Crystal; Case; Functional; Remark; Thermochemical threshold energy at 0 K [eV]
gas-phase dissociative ionization e⁻ + Ta(OMe) → Ta⁺ + OCH3 + 2 e⁻; -; CCSD(T)//ωB97X-D3(BJ); "not checked against measurements; spin-contaminated; an atom's spin-orbit lowering may be too small"; 12.07
dipolar dissociation (DD) channel e⁻ + HfCl(NH2)2 → Cl⁻ + [Hf(NH2)2]⁺ + e⁻ (gas phase); -; r2SCAN-D4//ωB97X-D3(BJ); not checked against measurements; 8.03
dissociative ionization of gas-phase CClBr2I by electron impact to give CClBr2⁺ + I + 2e⁻; -; CCSD(T)//ωB97X-D3(BJ); -; 9.54
ionizing collision of an electron with a free LaCl2I molecule producing LaClI + Cl⁺ + 2e; -; ωB97M-V//ωB97X-D3(BJ); not checked against measurements; 18.37
dissociative ionization of gas-phase WCl4Br by electron impact to give WCl4⁺ + Br + 2e⁻; -; r2SCAN-D4//ωB97X-D3(BJ); not checked against measurements; 10.27
dissociative ionization of gas-phase OsO2F2 by electron impact to give OsOF2⁺ + O + 2e⁻; -; B2GP-PLYP-D3(BJ)//ωB97X-D3(BJ); not checked against measurements; 14.80
the gas-phase dissociative electron attachment e⁻ + C2H5I → CH2ICH2 + H⁻; parent molecule: iodoethane; ωB97M-V//ωB97X-D3(BJ); not checked against measurements; 3.31
dissociative ionization of gas-phase AlCl2(PH3) by electron impact to give AlCl(PH3)⁺ + Cl + 2e⁻; -; ωB97M-V//ωB97X-D3(BJ); not checked against measurements; 10.95
gas-phase dissociative ionization e⁻ + PdCp(allyl) → Pd(allyl) + Cp⁺ + 2 e⁻; -; r2SCAN-D4//ωB97X-D3(BJ); not checked against measurements; 11.44
the gas-phase dissociative ionization e⁻ + ZrCl3I → ZrCl3⁺ + I + 2 e⁻; -; PBE0-D3(BJ)//ωB97X-D3(BJ); not checked against measurements; 11.22
the gas-phase dissociative electron attachment e⁻ + AlMe2(OPh) → AlMe2 + OPh⁻; -; ωB97M-V//ωB97X-D3(BJ); not checked against measurements; 2.24
gas-phase ion-pair formation e⁻ + MnMe2 → MnMe⁺ + CH3⁻ + e⁻; -; CCSD(T)//ωB97X-D3(BJ); not checked against measurements; 9.36